First-principles data

[PBE] rhombohedral ordered Cd₀.₅Zn₀.₅Te(11-20) surface (space group R3m, #160), 4.5-Å-thick slab: ionisation energy = 5.43 eV
[vdW-DF] trigonal VWS₃Se (space group P3m1, #156), neutral sulfur-site vacancy (v(S)) (site 3 of 3), 24-atom cell, μ_i = μ_i(pure element) (remark: doubtful: it includes the strain energy of another functional's geometry): defect formation energy = 1.68 eV
[PBE] ZnGeN2 (space group R3m), (11-20) surface, 6.4 Å film: electron affinity = 4.94 eV
[HSE06@PBE] Al3As2Sb (space group P3m1), (11-20) surface, 10.3 Å film: ionisation energy = 5.38 eV
[SCAN] rhombohedral Al₂MgN₂(11-20) surface (space group R-3m, #166), 9.1-Å-thick slab (remark: doubtful: it includes the strain energy of another functional's geometry): γ_surf = 2.00 J/m^2
[HSE06@PBE] hexagonal ordered Na₀.₇₅Li₀.₂₅S(11-20) surface (space group P-6m2, #187), 8.6-Å-thick slab: theoretical energy band gap = 2.38 eV
[r2SCAN+rVV10] beta-magnesium chloride, two-dimensional crystal, 1 layer thick: ionisation energy = 8.62 eV
[HSE06@PBE] rock-salt NaCl (space group Fm-3m), (110) surface, 12.1 Å film: theoretical energy band gap = 5.59 eV; vs experiment: bulk NaCl (rocksalt, Fm-3m): band gap 8.4 eV (80 K, direct, Γ15(3/2)-Γ1 interband threshold, optical absorption)